First-principles data

r2SCAN+rVV10 gives Cd$_{2}$Se$_{3}$Zn [Imm2] a particle flatness (Wulff model) of 1.01.
the study of a defect (r2SCAN+rVV10, against HSE06's band edges) gives an interstitial S atom in AuO [C2/m] a defect formation energy at mid-gap under the most favorable growth conditions of 5.58 eV and a ΔE$_{f}$ of the interstitial (E$_{F}$ at mid-gap, μ of the pure element) of 1.08 eV.